Simulation summary

Cd2ZnS2Se [I-4m2, no. 119], (001)-plane biaxial strain: +0.5% | DFT (PBEsol) | average volume per atom: 23.9 Å³ per atom
GeZrO3 [Amm2, no. 38] | DFT (PBEsol) | average volume per atom: 14.0 Å³ per atom
Ge3Si [P-4m2, no. 115] | r2SCAN meta-GGA | calculated band gap: 0.56 eV
CsBrF [I4/mmm, no. 139], (001)-plane biaxial strain: -0.75% | HSE06@PBE | calculated smallest valence-to-conduction band gap at the same k-point: 3.865 eV
Ti2NbVS8 [Pmmm, no. 47], [010]–[100] shear strain: +3% | DFT (PBE) | magnetic moment: 0.09 μ_B/atom
In5NAs4 [I-4m2, no. 119] | PBE0 | calculated smallest valence-to-conduction band gap at the same k-point: 0.469 eV
BaCaTi2O6 [Fm-3m, no. 225], (001)-plane biaxial strain: +1.2% | rigid-ion Morse (force field) | average volume per atom: 12.3 Å³ per atom
scandium(III) selenide [Pnma, no. 62], (100)-plane biaxial strain: -2% | r2SCAN meta-GGA | average volume per atom: 20.8 Å³ per atom